{"formula": "WReS4", "sg": "P-6m2", "case": "at 1 GPa", "xc": "DFT-LDA", "DOS near E_F (about ±0.2 eV) [states/eV per atom]": 0.514, "maximum local spin moment [μB]": 0.000}
{"formula": "Al2GaInN4", "sg": "No. 8", "case": "+1.2% uniaxial strain along [010]", "xc": "DFT (PBEsol)", "longest Ga bond length in the first coordination shell [angstrom]": 2.005, "mean ε_trans [%]": -0.315}
{"formula": "Li2NbSe2", "sg": "No. 42", "xc": "rev-vdW-DF2", "calculated band-gap energy [eV]": 0.00}
{"formula": "AlB3N4", "sg": "No. 44", "case": "at 3 GPa", "xc": "GLLB-SC", "m_e* [mₑ]": 0.70}